DFT results

Crystal	Space group	Case	Theory	Remark	Result
otherwise chlorine-covered, 2×1-reconstructed (001) surface of silicon	-	reaction Si3H8(g) → Si2H5* + SiH3* (dissociative adsorption) at the two atoms of one dimer (bare Si and bare Si), A_cell = 2.36 nm²	transition-state theory on HSE06-D3(BJ)//r2SCAN+rVV10 with a ωB97M-V cluster correction	r2SCAN+rVV10 missed its lab check on barriers	log_10 r for barrier crossing from the gas phase (r in s⁻¹ per unoccupied site, p = 1 Torr, T = 400 °C) 2.5; log_10 r for barrier crossing from the gas phase (r in s⁻¹ per unoccupied site, p = 1 Torr, T = 600 °C) 1.9; log_10 r for barrier crossing from the gas phase (r in s⁻¹ per unoccupied site, p = 1 Torr, T = 800 °C) 1.5; log_10 r for barrier crossing from the gas phase (r in s⁻¹ per unoccupied site, p = 1 Torr, T = 1000 °C) 1.3; lg(k/s⁻¹) for passage over the barrier from the adsorbed state at 400 °C 8.7; lg(k/s⁻¹) for passage over the barrier from the adsorbed state at 600 °C 9.4
amorphous In-Zn oxide (In:Zn = 1:3)	-	O atom (bonded to 2 In and 2 Zn; 3.54 Å from the defect) at an O vacancy (charge 0; the missing O was bonded to 2 In and 2 Zn; nearest metals Zn at 1.6 Å, Zn at 1.8 Å, In at 1.9 Å, In at 2.8 Å and Zn at 2.9 Å)	r²SCAN	such values missed their lab check; a learned potential made the glass	¹⁷O quadrupolar coupling constant C_Q 1.57 MHz; asymmetry parameter of the nuclear quadrupole interaction 0.50
Ir	Fm3̄m, No. 225	substrate-free layer, 1.33 nm thick, parallel to the (111) plane, conduction along [101̄] at 300 K, 6 atomic planes thick	PBEsol + non-self-consistent spin-orbit coupling on rescaled r2SCAN geometries	not checked against measurements	width-normalized ballistic conductance 28.7 G₀/nm; ballistic conductance per unit cross-sectional area 1.68 ×10¹⁵ S/m²; ballistic conductance per unit area relative to bulk 0.863; relative conductivity σ/σ_bulk (constant-τ approximation, same τ for both) 0.635
PO(a) → O(a) + P(a) dissociation step on the Mo(110) facet	-	-	rev-vdW-DF2	-	O–P distance in the transition state, breaking bond 2.13 Å; rigid-slab imaginary frequency at the first-order saddle point, given as a positive number 282 cm^-1; net Bader charge of the adsorbate at the transition state -1.28 e; zero-point vibrational energy correction to the forward reaction barrier -0.02 eV
Σ21 (4-21)[11-2] symmetric tilt grain boundary in CsCl-type RhAl	-	-	LAK + Landauer transport	the same calculation in r2SCAN missed its lab check on pure metals' clean boundaries	resistance–area product (RA) 4.21 fΩ m²; R̄ 63.8 %; Landauer conductance per unit area 0.1516 ×10¹⁵ S/m²
gaseous MoMeF5⁻	-	doublet, anion of: pentafluoro(methyl)molybdenum	ωB97X-D3(BJ)	-	energy of zero-point vibrations 1.258 eV
In-doped zinc-blende ZnO (4.17% of cation sites) with 2.08% compensating cation vacancies	-	relaxed lattice parameters and positions (zero stress), one Zn₄₅In₂O₄₈ SQS, no configurational averaging	r²SCAN	the same calculation in HSE06 missed its lab check	calculated band gap Eg (counting any defect levels) 0.93 eV
first transition state in the aqueous cleavage of the B-O bond of B(OH)2-OPO(OH)2 (a cluster model of borophosphosilicate glass) by F⁻	-	3 further explicit waters, etchant at 1 mol/L, associative path; at this point: B-F forms and H transfer	ωB97M-V/SMD//B3LYP-D4	-	B-O Wiberg bond order (bond to the leaving group) 0.81; IAO partial charge of the central B 0.93 e; IAO charge on the leaving O -0.85 e; Wiberg bond index of the forming B–F bond 0.25
alpha-quartz SiO₂	P3₂21, No. 154	Sn-S pair (Sn_Si–S_O), charge 0, atom: O with 1 Si at 1.62 Å and 1 Sn at 1.92 Å, 1.9 Å from the defect	r²SCAN	-	ground-state Bader charge of O -1.42 e; Bader charge difference Δq of O (defective minus pristine crystal) 0.20 e
Ru(C₂H₅)* + O* → Ru(CH₃CH)* + OH* on Ru(101̄1)	-	-	harmonic transition-state theory on optB88-vdW//rev-vdW-DF2	the same calculation in rev-vdW-DF2 missed its lab check on barriers; the barrier may be too low, as DFT didn't follow the whole path	log10 of the forward rate constant in s⁻¹ at 200 °C, per site at unit coverages -2.3; log10 of the forward rate constant in s⁻¹ at 300 °C, per site at unit coverages 0.3; log10 of the forward rate constant in s⁻¹ at 400 °C, per site at unit coverages 2.1; log10 of the site-normalized backward rate constant in s⁻¹ at unit coverages, 300 °C 5.6
an isolated pair of neutral Ga and Pt atoms	-	lowest electronic state found, relative to the separate atoms	scalar-relativistic LDA	not checked against measurements; lacks spin-orbit coupling, which matters here	interaction energy ΔE_int at 1 Å 181.5 eV; interaction energy ΔE_int at 1.1 Å 113.0 eV; interaction energy ΔE_int at 1.2 Å 69.16 eV; interaction energy ΔE_int at 1.3 Å 41.47 eV; interaction energy ΔE_int at 1.4 Å 23.86 eV; interaction energy ΔE_int at 1.5 Å 12.63 eV
Al₅W	P6₃22, No. 182	complex of one Al atom on an W site and one W vacancy	PBEsol	the same calculation in r2SCAN missed its lab check on diffusion in compounds; its lowest form is Al vacancy plus 2 × Al on W's site	defect formation energy (effective), E_f^eff, for the on-stoichiometry crystal at 300 °C 3.28 eV
a regular Si-Si bond near the interface of Si4O5N2 on Si(001)	-	1.0 Å into the Si from interface 1, total charge 0, reaction: Si-Si + H2O → Si-OH + H-Si	RPBE	one path at one site in one model; not checked against measurements	initial-state energy relative to the isolated neutral site and gas-phase H₂O 0.15 eV; saddle-point energy relative to the neutral site and H₂O at infinite separation 2.27 eV; formation energy of the final state from the neutral site and gas-phase H₂O 0.62 eV
amorphous SiCN:H with a hydrogen content of 39 at.% (simulation cell Si₃₆N₂₂C₂₈H₅₄)	-	reaction Si-N + H2S → Si-SH + H-N of one molecule with one Si-N bond, at one 1.79 Å bond selected for low product energy, attacked Si coordinated by 4 N, leaving N by 3 Si, Si–N–Si angles of 112° and 127° to the breaking bond	transition-state theory on r2SCAN+rVV10	not checked against measurements; the glass is a bond-switching model; may be several orders of magnitude too high; no tunnelling or back reaction	log10 of the rate constant in s⁻¹ from the pre-reaction complex at 25 °C -62.7; log10 of the reaction rate per bond in s⁻¹ at 25 °C, in equilibrium with the gas at 1 bar -63.4
[In(C₂H₃N₃)(H₂O)₅]³⁺ + C₂H₃N₃ ⇌ [In(C₂H₃N₃)₂(H₂O)₄]³⁺ + H₂O in water	-	ligand, in any protonation state: 1,2,4-triazole	ωB97M-V/SMD//B3LYP-D4 with no outer waters	this method missed its lab check; the method's mean absolute error on like measurements is 8.1 log units	common logarithm of the equilibrium binding constant at 25 °C 1.1; ΔrG⦵(25 °C) -6.4 kJ mol⁻¹
AlN	P6₃mc, No. 186	wurtzite, (112̄0)[0001] shear, all other stress components relaxed	r²SCAN	-	ΔV/V0 at shear strain γ = 1.4% 0.0 %; ΔV/V0 at shear strain γ = 3.5% 0.0 %; ΔV/V0 at shear strain γ = 7% -0.1 %; ΔV/V0 at shear strain γ = 10.5% -0.2 %; ΔV/V0 at shear strain γ = 14% -0.3 %; ΔV/V0 at shear strain γ = 17.5% -0.5 %
an isolated pair of neutral O and Kr atoms	-	lowest electronic state found, positive if the Kr end is positive	scalar-relativistic r2SCAN	-	dipole at 1 Å internuclear separation -0.61 D; dipole at 1.1 Å internuclear separation 0.32 D; dipole at 1.2 Å internuclear separation 1.17 D; dipole at 1.3 Å internuclear separation 1.89 D; dipole at 1.4 Å internuclear separation 2.45 D; dipole at 1.5 Å internuclear separation 2.87 D
N-adsorbed Ge(100) (θ = 6.3 N/nm², clean starting surface: p(2×2), buckled dimers)	-	1.28 nm² slab cell	rev-vdW-DF2//r2SCAN+rVV10	a rebuilt layer, which a real surface needn't reach; r2SCAN+rVV10 missed its lab check on level shifts	ΔV_vac relative to the unmodified surface, referenced to the bulk-like potential in the slab interior -0.04 eV
the aqueous conversion of [MoO2(HPO4)(H2PO4)(OH)(H2O)]²⁻ (distorted octahedral, singlet, ligand bound by 2 phosphoryl O, protonated at phosphoryl O ×3) to [MoO2(HPO4)(H2PO4)(OH)]²⁻ (square pyramidal, singlet, ligand bound by 2 phosphoryl O, protonated at phosphoryl O ×3)	-	balanced by liquid water; ligand, in any protonation state: phosphate	PBE0-D3(BJ)/SMD//B3LYP-D4 with no outer waters	not checked against measurements	change in standard Gibbs free energy at 25 °C -0.1 kJ mol⁻¹
Be-substituted rocksalt MgO (2 Be_Mg per 16-f.u. cell)	-	one quasi-random atomic arrangement, (001) film strained -2% along both in-plane directions, symmetry P1, pseudo-cubic axes ordered a ≤ b	PBEsol on r2SCAN+rVV10 geometries	not checked against measurements	mean Born effective charge Z*aa of O -1.95 e; average Born dynamical charge of O along b -1.96 e; ⟨Z*cc⟩ of O -1.97 e
the gas-phase reaction HfCl4 + H2S → HfCl3(SH) + HCl	-	-	CCSD(T)//PBE0-D3(BJ)	not checked against measurements; the barrier from the reactants' complex may be much higher	ΔH‡ (298 K), one step, relative to separated reactants 70.2 kJ mol⁻¹
the gas-phase dissociative ionization e⁻ + GaCl2I → GaClI + Cl⁺ + 2 e⁻	-	-	CCSD(T)//ωB97X-D3(BJ)	not checked against measurements	thermochemical reaction threshold ΔE(0 K) 16.97 eV
F on O's site in amorphous In-Zn oxide (In:Zn = 1:1)	-	at an O site originally bonded to In at 2.08 Å, In at 2.12 Å, In at 2.15 Å	DD-PBE0	a learned potential made the glass; not checked against measurements; one site in one model; may include the glass's own relaxation	(+/-) defect level below the bottom of the conduction band -0.25 eV
OH-terminated amorphous HfO₂ (6.7 OH nm⁻²)	-	reaction Hf(NMe2)4 → HfC8H24N4(H)* (in which the surface's O-H bond parts, with what it took from the surface in brackets; Hf(NMe2)4 = tetrakis(dimethylamido)hafnium) at a full inhibitor layer of 1,2,4-triazole (bound by triazole + OH* → C2H2N3* + H2O; 4.2 per nm²), surface cell area 1.19 nm², p = 10 Pa	transition-state theory on ωB97M-V//r2SCAN+rVV10	not checked against measurements; one patch of a glass that a learned potential made; the product can fall back, so it assumes a further step that takes 1 s; with estimated vibrations	log10(r_net / s⁻¹) per site at 150 °C, competing reactions neglected 3.8; log10(r_net / s⁻¹) per site at 250 °C, competing reactions neglected -0.6; log10(r_net / s⁻¹) per site at 350 °C, competing reactions neglected -3.9